Calculated properties

Q: What does DFT-r2SCAN give for SnPb5S6 [P2/m] (at 3 gigapascals)?
A: The atomic volume is 25 Å^3/atom.

Q: What does DFT-r2SCAN give for Ra2LaOsO6 [Fm-3m] (+3% biaxial strain in the (001) plane)?
A: The atomic volume is 17 Å^3/atom.